{"formula": "4H-SiC", "sg": "P63mc", "case": "Al on C's site, on the 2b site with 4 Si neighbours at a mean 1.88 Å", "xc": "r²SCAN", "remark": "this charge state isn't settled", "nearest-neighbour Al–C distance, charge state +5 [Å]": 1.98, "distance of the Al atom from the lattice site, charge +5 [Å]": 1.59, "nearest-neighbour Al–C distance, charge state +4 [Å]": 2.01, "distance of the Al atom from the lattice site, charge +4 [Å]": 1.53, "nearest-neighbour Al–C distance, charge state +3 [Å]": 2.06, "distance of the Al atom from the lattice site, charge +3 [Å]": 1.44}
{"formula": "wurtzite AlN", "sg": "P63mc", "case": "O_N, in the q = +1 charge state", "xc": "r²SCAN", "remark": "such values missed their lab check, which had only other elements", "initial-state Al 2p core-level binding-energy shift relative to the perfect crystal, averaged over 4 atoms 2.0 Å from the defect center [eV]": 1.11}
{"formula": "the gas-phase reaction P(NMe2)3 → PH(NMe2)2 + MeN=CH2", "xc": "ωB97M-V//PBE0-D3(BJ)", "remark": "not checked against measurements", "enthalpy of activation at 298 K (one step) [kJ mol⁻¹]": 273.1, "Gibbs free energy of activation at 298 K and 1 bar (one step) [kJ mol⁻¹]": 272, "Gibbs free energy of activation at 500 K and 1 bar (one step) [kJ mol⁻¹]": 270, "Gibbs free energy of activation at 700 K and 1 bar (one step) [kJ mol⁻¹]": 269}
{"formula": "(Mg, Zr)-codoped w-AlN with Mg on 8.33% and Zr on 8.33% of cation sites", "case": "(0001)-oriented film at 0% biaxial strain, single Al40Mg4Zr4N48 special quasirandom structure", "xc": "r2SCAN+rVV10", "volume per cation site [Å^3]": 21.83, "unit-cell c/a ratio": 1.576, "mean wurtzite internal parameter u": 0.3864, "mean of the two in-plane normal stresses (positive in tension) [GPa]": 0.0}